Simulation summary

- gas-phase ligand-exchange reaction Ga(C2H5)3 + Al(CH3)3 → Ga(C2H5)2(CH3) + Al(C2H5)(CH3)2: ωB97M-V//ωB97X-D3(BJ) (remark: not checked against measurements) Gibbs free energy change for the reaction at 100 °C and 1 bar -5.6 kJ/mol, Gibbs free energy change for the reaction at 200 °C and 1 bar -8.0 kJ/mol, Gibbs free energy change for the reaction at 300 °C and 1 bar -10.3 kJ/mol, Gibbs free energy change for the reaction at 400 °C and 1 bar -12.7 kJ/mol